Mg₅LaAg₄ (space group P4/mmm), (101) surface plane, 9.7 Å film
functional: r2SCAN+D3(BJ)+SOC
density of states within about 0.2 eV of the Fermi level: 0.516 states/eV per atom

Sc4Ru3Ga (space group R-3m), (10-10) surface, 6.5 Å film
functional: r2SCAN+SOC
density of states within about 0.2 eV of the Fermi level: 0.623 states/eV per atom

Sc₂CoAs (space group Amm2), (010) surface plane, 10.7 Å film
functional: r2SCAN+rVV10
density of states within about 0.2 eV of the Fermi level: 0.479 states/eV per atom
spin polarisation near the Fermi level: -39.39 %
largest spin moment on one atom: 1.834 μB

Sr3NiAu (space group C2/m)
functional: BEEF-vdW
density of states within about 0.2 eV of the Fermi level: 0.907 states/eV per atom